Calculations on the band of the symmetric C-H stretch of CH3 bonded to C (one mode per cell) at the reacting site after the step Si-H* + Si(nPr)(OMe)3 → Si-Si(nPr)(OMe)2* + MeOH on H-terminated Si(100)-(2×1) (one H per dimer atom) (1.2 nm² cell) with PBEsol (remark: not checked against measurements; the product may have lower forms; rough, from few k-points) yield an I$_{IR}$ per cell (in-plane, x + y) of 17 km/mol.
Calculations on the band of the O-H stretch of OH bonded to Si (2 modes per cell) at the reacting site before the step O-H* + Hf(NEtMe)4 → O-Hf(NEtMe)3* + HNEtMe on α-cristobalite SiO2(101) with 4.9 single silanols per nm² (1.6 nm² cell) with PBEsol (remark: not checked against measurements) yield an IR intensity per cell with the field normal to the surface of 3.4 km/mol.